First-principles data

InGaZnO4 [P2/m], Vac_Ga–H_i center, Ga and Zn ordered in rows, charge -1, spin 1/2, about C1 symmetry, nucleus: Zn with 4 O at 1.91 to 2.00 Å, 2.3 Å from the atom with the most spin by HSE06 hybrid DFT (remark: this charge is never the stable one) -> ⁶⁷Zn quadrupolar coupling constant C_Q -14.4 MHz, quadrupolar asymmetry parameter η_Q 0.69, Voronoi atomic spin population ρ 0.018 electrons, s-projected spin magnetization within the atom's PAW sphere -0.007 electrons, site-projected net spin of p character (PAW sphere) -0.006 electrons, atomic d spin population ρ_d (PAW sphere) 0.031 electrons
wurtzite ZnO [P63mc], point defect As_O, charge +1, spin 1, about C1 symmetry, nucleus: Zn with 3 O at 1.92 Å and 1 As at 2.47 Å, 2.47 Å from the atom with the most spin by r2SCAN on HSE06 geometries -> ⁶⁷Zn quadrupolar coupling constant C_Q 46.0 MHz, Voronoi atomic spin population ρ 0.115 electrons